La-Pd-Zn compound LaPdZn (#62), under uniaxial strain of -2% in the [001] direction by DFT (PBEsol) -> density of states within about 0.4 eV of the Fermi level 0.664 states/eV per atom, energy relative to the unstrained cell 1.200 meV/atom, uniaxial stress, positive in tension -0.688 GPa